Computed values

- HfC (Fm-3m), rhodium diffusing by the vacancy mechanism, substitutional on the Hf site, paired with a Hf vacancy, chemical potentials limited by the elemental phases or spontaneous vacancy formation, competing compounds neglected: RPBE on r²SCAN geometries (remark: the same calculation in r2SCAN missed its lab check; a lower path may be missing; diffusion in real samples may be far faster) diffusion activation energy at the equilibrium vacancy concentration under Hf-rich conditions 10.48 eV, diffusion activation energy at the equilibrium vacancy concentration under C-rich conditions 9.36 eV
- Al(Me-amd)(CH<sub>3</sub>) adsorbed on Al-terminated NiAl(100), Me-amd: N,N'-dimethylacetamidinate: RPBE//rev-vdW-DF2 (remark: the same calculation in rev-vdW-DF2 missed its lab check) formation energy ΔE<sub>f</sub> with respect to solid aluminum and gaseous CH<sub>4</sub>, NH<sub>3</sub> and H<sub>2</sub> 3.77 eV
- a-In–Ga–Zn–O with cation ratio In:Ga:Zn = 5:1:6, In atom (bonded to 6 O; 3.99 Å from the defect) at an O vacancy (charge 0; the missing O was bonded to 3 In and 1 Zn; nearest metals Zn at 1.6 Å, In at 2.1 Å, In at 2.3 Å, In at 2.8 Å and In at 2.9 Å): HSE06 on r²SCAN geometries (remark: such values missed their lab check, which had only other elements; a learned potential made the glass) C_Q(¹¹⁵In) 182 MHz
- a-SiO<sub>2</sub> with 4.1 surface OH sites per nm², band of the symmetric Si-O stretch of O bonded to C and Si (mixed with the symmetric Si-O stretch of O bonded to two Si; motion of the slab's own bonds; one mode per cell) at the reacting site after the step O-H* + Si(nPr)(OMe)3 → O-Si(OMe)3* + C3H8, cell area 1.5 nm²: PBEsol (remark: not checked against measurements; one small patch, and a learned potential made the glass; the product may have lower forms; less sure, as it couples to atoms that were held) surface-normal component of the infrared intensity per cell 3.1 km/mol
- Al(C2H5)3 adsorbed on Al-terminated RuAl(100) precovered with 1.9 chd per nm², 1.61 nm² cell, chd: 1,3-cyclohexadiene: rev-vdW-DF2 net charge of the adsorbed species by Bader analysis -0.34 e, adsorption-induced work function shift Δφ -0.07 eV, ω<sub>max</sub> of the adsorbate (harmonic) 3002 1/cm
- copper substituted for silicon at the (114)[1-10] symmetrical tilt grain boundary in C11b-structured MoSi<sub>2</sub>, area per solute atom of 0.81 nm²: r2SCAN (remark: not checked against measurements) ΔE<sub>seg</sub> for the lowest-energy segregation site, bulk MoSi<sub>2</sub> substitutional reference (negative = attractive) -1.32 eV
- a-In–Ga–Zn–O with cation ratio In:Ga:Zn = 2:3:1, Ga atom (bonded to 4 O; 3.90 Å from the defect) at an O vacancy (charge 0; the missing O was bonded to 1 In, 1 Ga and 1 Zn; nearest metals In at 1.8 Å, Ga at 2.0 Å, Zn at 2.2 Å, In at 3.3 Å and In at 3.5 Å): LAK on r²SCAN geometries (remark: such values missed their lab check; a learned potential made the glass; includes a lasting rearrangement of the glass) ⁷¹Ga NMR quadrupolar coupling parameter C_Q 19.9 MHz
- Ti<sub>2</sub>CN (I4<sub>1</sub>/amd), magnesium diffusing by the vacancy mechanism, ordered alloy, substitutional on the Ti site, paired with a Ti vacancy: optB86b-vdW on r²SCAN geometries (remark: the same calculation in r2SCAN missed its lab check; diffusion in real samples may be far faster) E<sub>a</sub> for diffusion, equilibrium c<sub>v</sub>, vs. bulk Ti 10.23 eV
- Zn<sub>2</sub>SnO<sub>4</sub> (P<sub>4122</sub>) doped with Ge on 6.25% of the Sn sites (7.7×10²⁰ cm⁻³), neutral dopants in a periodic supercell, undoped r2SCAN lattice parameters, without SOC: TASK on r²SCAN geometries (remark: not checked against measurements) number of itinerant carriers in the host bands per dopant 0.00
- wurtzite AlN with Be on 8.33% of the cation sites and Sn on 8.33% of the cation sites, stress-free, one quasi-random Al40Be4Sn4N48 cell, uniform polarization reversal through the layered hexagonal structure: r²SCAN+rVV10 volume per cation site at the transition state 19.97 Å3, axial ratio c/a at the transition state 1.303, calculated VBM–CBM gap (at the transition state) 2.6 eV
- rhodium at the Σ13 (431)[-111] symmetric tilt boundary of body-centered cubic Mo, solute on the Mo site 1.7 Å away from the interface plane, boundary area of 1.01 nm² per solute atom: r2SCAN (remark: this method missed its lab check) segregation energy relative to a substitutional site in bulk Mo (negative = favorable segregation) -0.65 eV
- bare Cu(111), reaction N2H4 → NH2* + NH2* (dissociative adsorption), 0.88 nm² cell: RPBE//r²SCAN+rVV10 (remark: r2SCAN+rVV10 missed its lab check on barriers) transition-state energy relative to the adsorbed state 0.83 eV, transition-state energy relative to the separated reactants 0.87 eV, reverse barrier height E<sub>b</sub>,rev 1.60 eV, overall activation energy, largest rise from any state to a later one 0.87 eV